First-principles data

1. Cd3Sn2PbAs3Sb3 (space group Cm, #8): DFT (PBEsol) bulk modulus 44 GPa
2. Sc2ZnN (scandium zinc nitride) (space group Cmcm, #63): DFT (PBEsol) bulk modulus 114 GPa
3. intermetallic Ba3SrCa4Sn4 (space group Pm, #6): PET-MAD-S 1.6 (machine-learned potential) bulk modulus 30 GPa
4. Pt2IBr2Cl3 (space group Cc): PET-OMat-S+D3(BJ) (machine-learned potential) bulk modulus 20 GPa
5. CdHg3S2Te2 (space group Amm2, #38): DFT (PBEsol) bulk modulus 50 GPa
6. SrCuBiSe3 (space group P21/m): PET-OMat-S+D3(BJ) (machine-learned potential) bulk modulus 46 GPa
7. intermetallic Ca2Zn3In (space group Cm, #8): DFT (PBEsol) bulk modulus 50 GPa
8. intermetallic PtNi2Cu3Al6 (space group I4mm, #107): hybrid DFT (HSE06) bulk modulus 148 GPa
9. intermetallic W6Mo (space group C2/m, #12): PET-OMAD-S (machine-learned potential) bulk modulus 290 GPa
10. Mg2Cd3Se3Te2 (space group R3m, #160): PET-MAD-S 1.6 (machine-learned potential) bulk modulus 42 GPa
11. LiMgInO3 (lithium magnesium indium oxide) (space group Imm2, #44): DFT (PBEsol) bulk modulus 133 GPa
12. MnFeCo6Ga4 (space group I4/mmm): PET-OMat-S (machine-learned potential) bulk modulus 168 GPa
13. MgZr3Pt2PdAl2 (space group Amm2, #38): DFT (PBEsol) bulk modulus 145 GPa
14. Cs5AuBr4 (cesium gold bromide) (space group I4/mmm, #139): MACE-MPA-0 (machine-learned potential) bulk modulus 9 GPa
15. In3Al2Ga2P2As5 (space group Cm, #8): N12 bulk modulus 68 GPa
16. Sc3VO6 (scandium vanadium oxide) (space group R3, #146): PET-OMat-S (machine-learned potential) bulk modulus 176 GPa
17. PtTeSe3S (space group P1, #1): r2SCAN+rVV10 bulk modulus 36 GPa
18. Sr2CoVO6 (strontium cobalt vanadium oxide) (space group Fm-3m, #225): PET-OMat-S (machine-learned potential) bulk modulus 154 GPa
19. intermetallic CrPt7 (space group Fm-3m, #225): DFT (r2SCAN) bulk modulus 253 GPa
20. BaSr2Mg3O6 (barium strontium magnesium oxide) (space group C2, #5): DFT (PBEsol) bulk modulus 88 GPa
21. intermetallic Cu3Al (space group Immm, #71): DFT (PBEsol) bulk modulus 152 GPa
22. La3CBi (space group Pm-3m, #221): hybrid DFT (HSE06) bulk modulus 65 GPa
23. Y3Zn2Si4 (yttrium zinc silicide) (space group C2/m, #12): PET-OMat-S (machine-learned potential) bulk modulus 91 GPa
24. Ag2ZnSiS2Te2 (space group Fmm2, #42): SevenNet-0 (machine-learned potential) bulk modulus 44 GPa
25. Ga2Al2SbP3 (space group Pm, #6): SevenNet-0 (machine-learned potential) bulk modulus 72 GPa
26. vacancy-ordered double perovskite Rb2TiCl6 (space group Fm-3m): vdW-DF bulk modulus 15 GPa
27. CrTaC2 (chromium tantalum carbide) (space group P4/mmm, #123): DFT (PBEsol) bulk modulus 284 GPa
28. Ga3AlN3P (space group R3m): PBEsol+D3(BJ) bulk modulus 162 GPa
29. intermetallic PdCoIn4 (space group P4/mmm, #123): hybrid DFT (HSE06) bulk modulus 92 GPa
30. SrRuNiSi2 (space group I-4m2): MACE-MPA-0 (machine-learned potential) bulk modulus 70 GPa
31. Cd3Hg2SeTe4 (space group R3m): PET-OMAD-S (machine-learned potential) bulk modulus 42 GPa
32. CdZn4SSe4 (space group I-4m2, #119): Stillinger-Weber (force field) bulk modulus 67 GPa